DFT results

1. Bi15 Rh1 Sb16 Y32 in Pm-3m: r2SCAN density 6.84 g/cm³, energy above competing phases 28 meV/atom, cohesive energy 4.54 eV/atom, states at Fermi level 0.08 per eV per atom
2. Bi2 O7 Sr2 in Imma: HSE06 computed band gap 1.67 eV
3. Ga1 Te1 Y1 in P4/nmm: r²SCAN+rVV10 computed band gap 0.00 eV
4. O2 Ti1 in C2/m: PBEsol mean surface energy of the equilibrium shape 0.57 J/m², share of the equilibrium shape on its main form of face 49 %, flatness of the equilibrium shape 1.8, elongation of the equilibrium shape 1.25, sphericity of the equilibrium shape 0.79, formation energy of a 5 nm particle -3.039 eV per atom; vs observed: O2 Ti1 (rutile, P42/mnm): mean surface energy 2.2 J/m² (anhydrous surface)